{"compound": "polar orthorhombic Pca2₁ HfO2 with a proton bound to O at the 180° domain wall on (110)", "system": "with the tetragonal pattern reversed and the polar layers in register, charge +1, defect at (0.25, 0.75, 0.25) of the non-polar parent's cell, 3-fold O site, one defect per 73 Å² of wall, wall moving with oxygen crossing the cation plane", "method": "r²SCAN on r²SCAN+rVV10 geometries", "remark": "not checked against measurements; depends on the cell's width; a lower path may be missing; uncorrected for its images' field, which can attract the wall", "barrier for the wall to step through the defect (easier direction) [eV]": 0.226, "barrier for the wall to step through the defect (harder direction) [eV]": 0.334, "highest overall climb for the wall to pass the defect (easier direction) [eV]": 0.438, "highest overall climb for the wall to pass the defect (harder direction) [eV]": 0.439}
{"compound": "In on the Ga site at the 180° domain boundary on the (21-30) plane in wurtzite GaN", "system": "stepped IDB* (a kink each 2½ cells), propagating through movement of those kinks, net defect charge 0, one defect in each 87 Å² of wall", "method": "r²SCAN on r²SCAN+rVV10 geometries", "remark": "not checked against measurements", "barrier for the wall to step through the defect (easier direction) [eV]": 1.075, "barrier for the wall to step through the defect (harder direction) [eV]": 1.081, "highest overall climb for the wall to pass the defect (easier direction) [eV]": 1.286, "highest overall climb for the wall to pass the defect (harder direction) [eV]": 1.295, "barrier for the same area of wall without the defect [eV]": 1.135}
{"compound": "tetragonal PbTiO3 with N replacing O at the 180° domain wall on (100)", "system": "a and b fixed to the SrTiO3 lattice, q = -1, defect site (0.5, 0, 0.5) in the paraelectric reference cell, 65 Å² of wall per defect, wall kept planar as it moves", "method": "PBEsol on r²SCAN+rVV10 geometries", "remark": "not checked against measurements; uncorrected for its images' field, which can attract the wall", "barrier for the wall to step through the defect (easier direction) [eV]": 0.322, "barrier for the wall to step through the defect (harder direction) [eV]": 0.322, "highest overall climb for the wall to pass the defect (easier direction) [eV]": 0.364, "highest overall climb for the wall to pass the defect (harder direction) [eV]": 0.365}
{"compound": "a vacancy of Al at the 180° domain wall on (11-20) in wurtzite AlN", "system": "the armchair inversion boundary, charge -3, one defect per 107 Å² of wall, wall moving held flat", "method": "r²SCAN on r²SCAN+rVV10 geometries", "remark": "not checked against measurements; uncorrected for its images' field, which can attract the wall", "barrier for the wall to step through the defect (easier direction) [eV]": 1.278, "barrier for the wall to step through the defect (harder direction) [eV]": 1.278, "highest overall climb for the wall to pass the defect (easier direction) [eV]": 2.450, "highest overall climb for the wall to pass the defect (harder direction) [eV]": 2.451}
{"compound": "Na replacing a host Li atom at the 180° domain wall lying in the (11-20) plane of ferroelectric LiNbO3 (R3c)", "system": "Y wall, defect charged 0, at (0.25, 0.25, 0.25) of the rhombohedral cell of the unpolarized parent, 82 Å² of wall for each defect", "method": "HSE06 on r²SCAN+rVV10 geometries", "remark": "not checked against measurements", "barrier for the wall to step through the defect (easier direction) [eV]": 0.128, "barrier for the wall to step through the defect (harder direction) [eV]": 0.174, "highest overall climb for the wall to pass the defect (easier direction) [eV]": 0.247, "highest overall climb for the wall to pass the defect (harder direction) [eV]": 0.267, "barrier for the same area of wall without the defect [eV]": 0.219}
{"compound": "Ca in place of Al at the 180° domain wall on (10-10) in wurtzite AlN", "system": "the zigzag inversion boundary IDB*, charge -1, one defect per 93 Å² of wall, wall moving held flat", "method": "PBEsol on r²SCAN+rVV10 geometries", "remark": "not checked against measurements; uncorrected for its images' field, which can attract the wall", "barrier for the wall to step through the defect (easier direction) [eV]": 2.925, "barrier for the wall to step through the defect (harder direction) [eV]": 3.228, "highest overall climb for the wall to pass the defect (easier direction) [eV]": 3.159, "highest overall climb for the wall to pass the defect (harder direction) [eV]": 3.228}
{"compound": "Hf-site Al at the (011) head-to-tail 90° domain boundary in ferroelectric Pca21 HfO2", "system": "b–c twin boundary via (a,c,b), defect with q = -1 at (0, 0, 0) in nonpolar parent coordinates, areal defect density 1/(74 Å²), boundary migrates with O remaining in the same cation tetrahedron", "method": "HSE06 on r²SCAN+rVV10 geometries", "remark": "not checked against measurements; the periodic cell distorts the wall's potential step; the wall slides freely from some places; uncorrected for its images' field, which can attract the wall", "barrier for the wall to step through the defect (easier direction) [eV]": 0.002, "barrier for the wall to step through the defect (harder direction) [eV]": 0.203, "highest overall climb for the wall to pass the defect (easier direction) [eV]": 0.325, "highest overall climb for the wall to pass the defect (harder direction) [eV]": 0.355}
{"compound": "Mg_Hf–V_O complex at the 180° (010) domain wall in orthorhombic Pca2_1 Hf0.5Zr0.5O2", "system": "Pbca-type DW (tetragonal-mode reversal, no polar-layer shift), alternating (001) cation planes, charge state 0, complex at (0, 0, 0) and (0.25, -0.25, 0.25) of the nonpolar parent, 3-coordinate O site, 53 Å² of DW per complex, DW migration with O crossing the cation plane", "method": "LDA on r²SCAN+rVV10 geometries", "remark": "not checked against measurements", "barrier for the wall to step through the defect (easier direction) [eV]": 0.885, "barrier for the wall to step through the defect (harder direction) [eV]": 0.983, "highest overall climb for the wall to pass the defect (easier direction) [eV]": 0.950, "highest overall climb for the wall to pass the defect (harder direction) [eV]": 0.983, "barrier for the same area of wall without the defect [eV]": 0.766}
{"compound": "Ta replacing a host Nb atom at the 180° domain wall lying in the (11-20) plane of ferroelectric LiNbO3 (R3c)", "system": "Y wall, defect charged 0, at (0.5, 0.5, 0.5) of the rhombohedral cell of the unpolarized parent, 82 Å² of wall for each defect", "method": "r²SCAN on r²SCAN+rVV10 geometries", "remark": "not checked against measurements", "barrier for the wall to step through the defect (easier direction) [eV]": 0.172, "barrier for the wall to step through the defect (harder direction) [eV]": 0.173, "highest overall climb for the wall to pass the defect (easier direction) [eV]": 0.260, "highest overall climb for the wall to pass the defect (harder direction) [eV]": 0.260, "barrier for the same area of wall without the defect [eV]": 0.214}
{"compound": "Si_Hf at the 180° domain wall on (010) in polar orthorhombic Hf0.5Zr0.5O2 (space group Pca2_1)", "system": "wall preserving the tetragonal pattern and polar-layer registry, alternating cation layers stacked along c, defect of charge 0 at (0, 0, 0) in the nonpolar parent cell, one per 53 Å² of wall, oxygen shifting only within its metal tetrahedron as the wall advances", "method": "r²SCAN+rVV10", "remark": "not checked against measurements; the defect partly reverses its neighbours", "barrier for the wall to step through the defect (easier direction) [eV]": 0.051, "barrier for the wall to step through the defect (harder direction) [eV]": 0.494, "highest overall climb for the wall to pass the defect (easier direction) [eV]": 1.128, "highest overall climb for the wall to pass the defect (harder direction) [eV]": 1.128}
{"compound": "Ce in place of Hf at the 180° domain wall on (100) in polar orthorhombic (Pca21) HfO2", "system": "with the tetragonal pattern kept and the polar layers in register, charge 0, defect at (0, 0, 0) of the non-polar parent's cell, one defect per 51 Å² of wall, wall moving with oxygen staying in its cation tetrahedron", "method": "r²SCAN on r²SCAN+rVV10 geometries", "remark": "not checked against measurements; the fixed cell favours places midway through a step; depends on the cell's width", "barrier for the wall to step through the defect (easier direction) [eV]": 0.063, "barrier for the wall to step through the defect (harder direction) [eV]": 0.064, "highest overall climb for the wall to pass the defect (easier direction) [eV]": 0.423, "highest overall climb for the wall to pass the defect (harder direction) [eV]": 0.428}
{"compound": "Sr in place of Hf paired with a vacancy of O at the 180° domain wall on (010) in polar orthorhombic (Pca21) HfO2", "system": "with the tetragonal pattern kept and the polar layers in register, charge 0, defect at (0, 0, 0) and (0.25, -0.25, 0.25) of the non-polar parent's cell, 3-fold O site, one defect per 53 Å² of wall, wall moving with oxygen staying in its cation tetrahedron", "method": "LDA on r²SCAN+rVV10 geometries", "remark": "not checked against measurements; the defect partly reverses its neighbours; the defect changes its form as the wall passes; a layer can be half reversed, so the wall's places are only nominal; an upper bound", "barrier for the wall to step through the defect (easier direction) [eV]": 0.060, "barrier for the wall to step through the defect (harder direction) [eV]": 1.762, "highest overall climb for the wall to pass the defect (easier direction) [eV]": 0.813, "highest overall climb for the wall to pass the defect (harder direction) [eV]": 1.861}
{"compound": "a vacancy of Li at the 180° domain wall on (11-20) in R3c LiNbO3", "system": "the Y wall, charge -1, defect at (0.25, 0.25, 0.25) of the non-polar parent's rhombohedral cell, one defect per 82 Å² of wall", "method": "LDA on r²SCAN+rVV10 geometries", "remark": "not checked against measurements; uncorrected for its images' field, which can attract the wall", "barrier for the wall to step through the defect (easier direction) [eV]": 0.099, "barrier for the wall to step through the defect (harder direction) [eV]": 0.148, "highest overall climb for the wall to pass the defect (easier direction) [eV]": 0.227, "highest overall climb for the wall to pass the defect (harder direction) [eV]": 0.230}
{"compound": "F in place of O at the 180° domain wall on (100) in tetragonal PbTiO3", "system": "with a and b clamped to SrTiO3, charge +1, defect at (0, 0.5, 0.5) of the non-polar parent's cell, one defect per 65 Å² of wall, wall moving held flat", "method": "r²SCAN on r²SCAN+rVV10 geometries", "remark": "not checked against measurements; uncorrected for its images' field, which can attract the wall", "barrier for the wall to step through the defect (easier direction) [eV]": 0.316, "barrier for the wall to step through the defect (harder direction) [eV]": 0.377, "highest overall climb for the wall to pass the defect (easier direction) [eV]": 0.419, "highest overall climb for the wall to pass the defect (harder direction) [eV]": 0.419}
{"compound": "Li on the Zn site at the 180° domain boundary on the (10-10) plane in wurtzite ZnO", "system": "zigzag inversion domain boundary (IDB*), charge state q = -1, one defect per 101 Å² of wall, planar wall motion", "method": "PBEsol on r²SCAN+rVV10 geometries", "remark": "not checked against measurements; uncorrected for its images' field, which can attract the wall", "barrier for the wall to step through the defect (easier direction) [eV]": 1.368, "barrier for the wall to step through the defect (harder direction) [eV]": 1.481, "highest overall climb for the wall to pass the defect (easier direction) [eV]": 1.520, "highest overall climb for the wall to pass the defect (harder direction) [eV]": 1.525}
{"compound": "La in place of Hf at the 180° domain wall on (010) in polar orthorhombic (Pca21) HfO2", "system": "with the tetragonal pattern kept and the polar layers in register, charge -1, defect at (0, 0, 0) of the non-polar parent's cell, one defect per 106 Å² of wall, wall moving with oxygen staying in its cation tetrahedron", "method": "r²SCAN+rVV10", "remark": "not checked against measurements; uncorrected for its images' field, which can attract the wall", "barrier for the wall to step through the defect (easier direction) [eV]": 0.178, "barrier for the wall to step through the defect (harder direction) [eV]": 0.651, "highest overall climb for the wall to pass the defect (easier direction) [eV]": 0.775, "highest overall climb for the wall to pass the defect (harder direction) [eV]": 0.972}
{"compound": "tetragonal BaTiO3 with Mn replacing Ti at the 180° domain wall on (100)", "system": "a and b fixed to the SrTiO3 lattice, q = 0, defect site (0.5, 0.5, 0.5) in the paraelectric reference cell, 65 Å² of wall per defect, wall kept planar as it moves", "method": "HSE06 on r²SCAN+rVV10 geometries", "remark": "not checked against measurements; may not be converged with the cell's length", "barrier for the wall to step through the defect (easier direction) [eV]": 0.448, "barrier for the wall to step through the defect (harder direction) [eV]": 0.448, "highest overall climb for the wall to pass the defect (easier direction) [eV]": 0.448, "highest overall climb for the wall to pass the defect (harder direction) [eV]": 0.448, "barrier for the same area of wall without the defect [eV]": 0.413}
{"compound": "Sc on the Al site at the 180° domain boundary on the (10-10) plane in wurtzite AlN", "system": "+2% in-plane (0001) biaxial strain, zigzag inversion domain wall IDB*, charge 0, wall coverage of one defect per 93 Å², sideways motion with the wall held flat", "method": "HSE06 on r²SCAN+rVV10 geometries", "remark": "not checked against measurements", "barrier for the wall to step through the defect (easier direction) [eV]": 2.401, "barrier for the wall to step through the defect (harder direction) [eV]": 2.558, "highest overall climb for the wall to pass the defect (easier direction) [eV]": 2.624, "highest overall climb for the wall to pass the defect (harder direction) [eV]": 2.636, "barrier for the same area of wall without the defect [eV]": 2.491}
{"compound": "Ga on the Al site at the 180° domain boundary on the (10-10) plane in wurtzite AlN", "system": "zigzag inversion domain boundary (IDB*), charge state q = 0, one defect per 93 Å² of wall, planar wall motion", "method": "r²SCAN on r²SCAN+rVV10 geometries", "remark": "not checked against measurements", "barrier for the wall to step through the defect (easier direction) [eV]": 3.175, "barrier for the wall to step through the defect (harder direction) [eV]": 3.195, "highest overall climb for the wall to pass the defect (easier direction) [eV]": 3.243, "highest overall climb for the wall to pass the defect (harder direction) [eV]": 3.244, "barrier for the same area of wall without the defect [eV]": 3.110}
{"compound": "N_O at the 180° domain wall on (010) in polar orthorhombic HfO2 (space group Pca2_1)", "system": "opposite tetragonal-mode signs in the two domains, no polar-layer offset (locally Pbca), q = -1, defect at nonpolar parent coordinates (0.25, 0.75, 0.25), 3-coordinate O site, 53 Å² of DW per defect, DW motion with O crossing the cation plane", "method": "PBEsol on r²SCAN+rVV10 geometries", "remark": "not checked against measurements; uncorrected for its images' field, which can attract the wall", "barrier for the wall to step through the defect (easier direction) [eV]": 0.801, "barrier for the wall to step through the defect (harder direction) [eV]": 0.846, "highest overall climb for the wall to pass the defect (easier direction) [eV]": 0.855, "highest overall climb for the wall to pass the defect (harder direction) [eV]": 0.890}
{"compound": "complex of one aluminum vacancy and one oxygen atom substituting for nitrogen at the (10-10)-oriented 180° domain wall of wurtzite AlN", "system": "zigzag inversion domain boundary (IDB*), charge state q = -2, defect at fractional coordinates (0.333, 0.667, 0) and (0.333, 0.667, -0.5) of the non-polar parent cell, one defect per 93 Å² of wall, planar wall motion", "method": "HSE06 on r²SCAN+rVV10 geometries", "remark": "not checked against measurements; the defect partly reverses its neighbours; uncorrected for its images' field, which can attract the wall", "barrier for the wall to step through the defect (easier direction) [eV]": 1.781, "barrier for the wall to step through the defect (harder direction) [eV]": 2.242, "highest overall climb for the wall to pass the defect (easier direction) [eV]": 3.387, "highest overall climb for the wall to pass the defect (harder direction) [eV]": 4.230}
{"compound": "Y in place of Zr at the 180° domain wall on (100) in polar orthorhombic (Pca21) ZrO2", "system": "with the tetragonal pattern reversed and the polar layers in register, charge -1, defect at (0, 0, 0) of the non-polar parent's cell, one defect per 51 Å² of wall, wall moving with oxygen crossing the cation plane", "method": "LDA on r²SCAN+rVV10 geometries", "remark": "not checked against measurements; uncorrected for its images' field, which can attract the wall", "barrier for the wall to step through the defect (easier direction) [eV]": 0.035, "barrier for the wall to step through the defect (harder direction) [eV]": 0.161, "highest overall climb for the wall to pass the defect (easier direction) [eV]": 0.225, "highest overall climb for the wall to pass the defect (harder direction) [eV]": 0.240}
{"compound": "Yb replacing a host Li atom at the 180° domain wall lying in the (11-20) plane of ferroelectric LiNbO3 (R3c)", "system": "Y wall, defect charged +2, at (0.25, 0.25, 0.25) of the rhombohedral cell of the unpolarized parent, 82 Å² of wall for each defect", "method": "LDA on r²SCAN+rVV10 geometries", "remark": "not checked against measurements; uncorrected for its images' field, which can attract the wall", "barrier for the wall to step through the defect (easier direction) [eV]": 0.125, "barrier for the wall to step through the defect (harder direction) [eV]": 0.154, "highest overall climb for the wall to pass the defect (easier direction) [eV]": 0.213, "highest overall climb for the wall to pass the defect (harder direction) [eV]": 0.217}
{"compound": "Ta in place of Zr at the 180° domain wall on (010) in polar orthorhombic (Pca21) ZrO2", "system": "with the tetragonal pattern reversed and the polar layers in register, which is locally Pbca, charge +1, defect at (0, 0, 0) of the non-polar parent's cell, one defect per 54 Å² of wall, wall moving with oxygen crossing the cation plane", "method": "r²SCAN+rVV10", "remark": "not checked against measurements; uncorrected for its images' field, which can attract the wall", "barrier for the wall to step through the defect (easier direction) [eV]": 0.783, "barrier for the wall to step through the defect (harder direction) [eV]": 0.793, "highest overall climb for the wall to pass the defect (easier direction) [eV]": 0.822, "highest overall climb for the wall to pass the defect (harder direction) [eV]": 0.823}